TaNbN₂ (Pmm2) by revPBE => mean density of states in a window of roughly ±0.2 eV centred on EF 0.055 states/eV per atom
Zr₂PbO₃ (P6̄m2) by LDA => mean density of states in a window of roughly ±0.2 eV centred on EF 0.549 states/eV per atom
CoAgGa₂ (Amm2) by r²SCAN => mean density of states in a window of roughly ±0.2 eV centred on EF 0.429 states/eV per atom, mean Fermi velocity ⟨vF⟩ 5.985 10⁵ m/s
Mg₃Sb₂P₄ (P4̄3m) by GGA-PBE => mean density of states in a window of roughly ±0.2 eV centred on EF 0.221 states/eV per atom
FeCo₉ (P6̄m2) by revPBE => mean density of states in a window of roughly ±0.2 eV centred on EF 0.914 states/eV per atom, spin polarization around the Fermi energy -65.70 %, maximum atom-resolved spin moment 2.452 μ_B
HfZrNbN₃ (P3m1) by PW91 => mean density of states in a window of roughly ±0.2 eV centred on EF 0.361 states/eV per atom
AlB2-type ZrB₂, +2.4% [112̄0] uniaxial strain by r²SCAN => mean density of states in a window of roughly ±0.2 eV centred on EF 0.103 states/eV per atom, strain energy Es 9.537 meV/atom, tension-positive uniaxial stress 12.21 GPa
TiN by LDA (VWN) => mean density of states in a window of roughly ±0.2 eV centred on EF 0.404 states/eV per atom, mean Fermi velocity ⟨vF⟩ 7.291 10⁵ m/s
Mn₂PdPtNi₄ (Pmm2) by LDA => mean density of states in a window of roughly ±0.2 eV centred on EF 1.136 states/eV per atom, spin polarization around the Fermi energy 14.43 %, maximum atom-resolved spin moment 3.437 μ_B
WReO₆ (P4/mmm), (110) plane strained biaxially by -1.5% by GGA-PBEsol => mean density of states in a window of roughly ±0.2 eV centred on EF 0.163 states/eV per atom
MoP (P6̄m2) by WC => mean density of states in a window of roughly ±0.2 eV centred on EF 0.388 states/eV per atom, mean Fermi velocity ⟨vF⟩ 6.251 10⁵ m/s
La₂ScTiO₆ (Pm), in the La₂LuScO₆ lattice by GGA-PBEsol => mean density of states in a window of roughly ±0.2 eV centred on EF 0.309 states/eV per atom, spin polarization around the Fermi energy 88.14 %, maximum atom-resolved spin moment 0.663 μ_B
LiB₄Ge (Pmmm) by GGA-PBE => mean density of states in a window of roughly ±0.2 eV centred on EF 0.245 states/eV per atom
BaNi2GeAs (C2/m), +2% uniaxial strain along [010] by GGA-PBE => mean density of states in a window of roughly ±0.2 eV centred on EF 0.647 states/eV per atom
MnRhNiGe (F4̄3m) by GGA-PBEsol => mean density of states in a window of roughly ±0.2 eV centred on EF 0.788 states/eV per atom, mean Fermi velocity ⟨vF⟩ 3.551 10⁵ m/s, spin polarization around the Fermi energy -32.67 %, maximum atom-resolved spin moment 3.404 μ_B
Ag₅CuSn₂ (Pmm2) by r2SCAN+D3(BJ) => mean density of states in a window of roughly ±0.2 eV centred on EF 0.260 states/eV per atom
B1 GeC, (001) plane strained biaxially by +3% by WC => mean density of states in a window of roughly ±0.2 eV centred on EF 0.446 states/eV per atom, mean Fermi velocity ⟨vF⟩ 6.863 10⁵ m/s
MgSnS₂ (P4/mmm), in the MgPbS₂ lattice by revPBE+D3(BJ) => mean density of states in a window of roughly ±0.2 eV centred on EF 0.052 states/eV per atom
Pt2Ru2GeSi3 (Pm), +3% biaxial strain in the (001) plane, other dimensions held by GGA-PBE (remark: doubtful) => mean density of states in a window of roughly ±0.2 eV centred on EF 0.175 states/eV per atom
GeSi3C4 (Cm), -2% biaxial strain in the (001) plane by GGA-PBE => mean density of states in a window of roughly ±0.2 eV centred on EF 0.171 states/eV per atom, strain energy Es 10.04 meV/atom, mean in-plane stress σ∥ (positive = tensile) -7.245 GPa
Ge₂SiC (Cm) by TPSS => mean density of states in a window of roughly ±0.2 eV centred on EF 0.056 states/eV per atom
CsCl-type TaRu by r²SCAN => mean density of states in a window of roughly ±0.2 eV centred on EF 1.518 states/eV per atom, mean Fermi velocity ⟨vF⟩ 3.471 10⁵ m/s
WPtS₂Se₂ (C2/m), external pressure of 2 GPa by rVV10 => mean density of states in a window of roughly ±0.2 eV centred on EF 0.484 states/eV per atom
WP (P6₃mc) by SCAN => mean density of states in a window of roughly ±0.2 eV centred on EF 0.609 states/eV per atom, mean Fermi velocity ⟨vF⟩ 4.694 10⁵ m/s